Computed values

the gas-phase dissociation FeCpEt(CO) → FeCp(CO) + C2H5 by B2GP-PLYP-D3(BJ)//ωB97X-D3(BJ) (remark: not checked against measurements; the double hybrid and the other functionals disagree; a ground state's spin is unsure; spin-contaminated) -> bond dissociation energy at 0 K 2.59 eV
Pca2_1 HfO2 (001) slab in vacuum (6 cation layers), c as the polar axis, per 1×2 cell of area 52 Å²: 2 Sm replacing Hf in the innermost layers, 1 O missing, negative surface decorated with 2 H⁺ and positive surface with as many OH⁻ by r2SCAN on r2SCAN+rVV10 geometries (remark: not checked against measurements; the doped film is only metastable; sensitive to the arrangement of H; its sign can depend on which middle layer the dopants took) -> change on doping in the vacuum-level step (polarization's positive face minus polarization's negative face) -1.46 eV